First-principles data

We ran DFT-LDA on PtNi₃Ge₄ (Pmc2₁, No. 26) (+4.5% axial strain along [100] at fixed cross-section) and found that its density of states N(E) averaged over approximately EF ± 0.4 eV is 0.322 states/eV per atom and its uniaxial stress (tension positive) is 8.891 GPa.
We ran AM05+U on FeVO₃ (R3c, No. 161) and found that its largest single-site spin moment (m_max) is 4.242 μB.
We ran PET-MAD-S 1.6 (machine-learned potential) on In₄AlGa₃N₇Sb (Pm, No. 6) and found that its incompressibility is 135 GPa.
We ran DFT (PBEsol) on PdCd₃ (Pm3̄m, No. 221) (+3% axial strain along [001] at fixed cross-section) and found that its average nearest-neighbor distance is 2.942 Å, its min. Pd–1NN distance is 2.942 Å and its largest Pd–ligand distance in the first coordination shell is 2.987 Å.
When Cu₃Zn₂O₅ (R3̄m, No. 166) is calculated with DFT (PBEsol), the net magnetic moment μ is 0.0 Bohr magnetons per atom.
When Hg₂AsF (P6̄m2, No. 187) (under biaxial strain of -0.75% in the (0001) plane) is calculated with PBE+D3(BJ), the density of states N(E) averaged over approximately EF ± 0.2 eV is 0.257 states/eV per atom and the Fermi-surface average of vF is 6.071 10⁵ m/s.
We ran DFT (PBE) on a 2D sheet of GaSe (remark: without LO-TO splitting) and found that its highest-frequency Γ mode without LO–TO splitting is 294 1/cm.
When VO₂ (I4₁/amd, No. 141) is calculated with DFT (PBE), the computed band gap is 0.0 eV. Measurements on VO2 (P21/c) find a band gap of 0.7 eV (300 K).
When W₂MoGeSi₅ (Cm, No. 8) (uniaxial strain ε = -1% along [010]) is calculated with SevenNet-l3i5 (machine-learned potential), the E(ε) − E(0) is 1.314 meV/atom and the uniaxial stress (tension positive) is -3.014 GPa.
When WMo₃S₈ (Pmm2, No. 25) is calculated with DFT-LDA, the hole effective mass mh* harmonically averaged over directions is 0.735 mₑ.
When hcp Sc (P6₃/mmc, No. 194) (under biaxial strain of +1.5% in the (101̄0) plane) is calculated with DFT (r2SCAN), the lowest Γ-point phonon frequency excluding acoustic modes (imaginary reported as negative) is 122.6 1/cm.
We ran r2SCAN+rVV10 on La₂Ag₄MgTl (P4/mmm, No. 123) (remark: doubtful: it includes the strain energy of another functional's geometry) and found that its ΔHf is -0.3 eV per atom.
When L10 AuAg (uniaxial strain ε = +3% along [100]) is calculated with DFT-LDA, the density of states N(E) averaged over approximately EF ± 0.2 eV is 0.297 states/eV per atom and the Fermi-surface average of vF is 12.42 10⁵ m/s.
We ran DFT (PBE) on Cd₅ZnTe₆ (C2/m, No. 12) and found that its volume per atom is 29 Å3/atom.
We ran DFT (r2SCAN) on Sc₃AlN₄ (Pm3̄m, No. 221) and found that its computed Eg^dir is 0.807 eV.
When KLaZr₂O₆ (P4/mmm, No. 123) is calculated with DFT (PBEsol) (remark: doubtful), the hole effective mass mh* harmonically averaged over directions is 1.557 mₑ.